compound, symmetry, functional, result
Ba7Pd5, C2/m, r²SCAN, nearest-neighbour Ba–Pd distance 3.14 Å
Ga4IrSc5, P4/mmm, r²SCAN, nearest-neighbour Sc–Ir distance 2.80 Å; nearest-neighbour Sc–Ga distance 2.88 Å
Sr5Ni2Zn5, C2/m, r²SCAN, nearest-neighbour Ni–Zn distance 2.42 Å; dNN(Zn–Zn) 3.08 Å; nearest-neighbour Sr–Ni distance 3.15 Å; nearest-neighbour Sr–Zn distance 3.20 Å
BiInO6Sb, P4_2nm, r²SCAN, nearest-neighbour Sb–O distance 2.00 Å; nearest-neighbour In–O distance 2.15 Å; nearest-neighbour Bi–O distance 2.20 Å
Sr2Pt6AlP, R-3m, r²SCAN, nearest-neighbour Pt–P distance 2.34 Å; nearest-neighbour Pt–Al distance 2.49 Å; nearest-neighbour Sr–Pt distance 3.28 Å
CaNi4Ga, Cmmm, r²SCAN, dNN(Ni–Ni) 2.42 Å; nearest-neighbour Ni–Ga distance 2.46 Å; nearest-neighbour Ca–Ni distance 2.80 Å
AlB8Ta3, P6/mmm, r²SCAN, dNN(B–B) 1.76 Å; nearest-neighbour Al–B distance 2.39 Å; nearest-neighbour Ta–B distance 2.40 Å
In5Sc6Zr, Immm, r²SCAN, nearest-neighbour Sc–In distance 3.05 Å; nearest-neighbour Sc–Zr distance 3.17 Å
I3La3Ru, P2_1/m, r2SCAN+rVV10, nearest-neighbour La–Ru distance 2.47 Å; nearest-neighbour La–I distance 3.25 Å
Cs3TlCl6, P21/c, r2SCAN+rVV10, nearest-neighbour Tl–Cl distance 2.59 Å; nearest-neighbour Cs–Cl distance 3.29 Å
Cl4Fr, P1, r2SCAN+rVV10, dNN(Cl–Cl) 2.07 Å; nearest-neighbour Fr–Cl distance 3.47 Å
Ba3Ag3In, Cmcm, r²SCAN, dNN(Ag–Ag) 2.91 Å; nearest-neighbour Ag–In distance 2.96 Å; nearest-neighbour Ba–Ag distance 3.40 Å
Ba6RhS2Br3, C2/m, r2SCAN+rVV10, nearest-neighbour Ba–Rh distance 2.98 Å; nearest-neighbour Ba–S distance 3.14 Å; nearest-neighbour Ba–Br distance 3.38 Å
PSiSn, Cmcm, r2SCAN+rVV10, nearest-neighbour Si–P distance 2.24 Å; nearest-neighbour Sn–P distance 2.67 Å
Bi2CuVO7, P-1, r²SCAN, nearest-neighbour V–O distance 1.68 Å; nearest-neighbour Cu–O distance 1.82 Å; nearest-neighbour Bi–O distance 2.28 Å
O2Si, Pmmn, r²SCAN, nearest-neighbour Si–O distance 1.60 Å